DFT results

DFT-r2SCAN gives an O atom (bonded to 1 In and 2 Ga; 3.30 Å from the defect) at an O vacancy (charge 0; the missing O was bonded to 2 In and 1 Ga; nearest metals In at 1.9 Å, In at 1.9 Å, Ga at 3.0 Å, In at 3.1 Å and Ga at 3.5 Å) in amorphous InGaZnO4 (remark: not checked against measurements; a learned potential made the glass; with the core hole its sign may differ) an initial-state O 1s binding-energy shift (relative to its element's mean in the defect-free film) of 0.16 eV and an initial-state O 1s binding-energy shift (relative to the same atom without the defect) of -0.27 eV.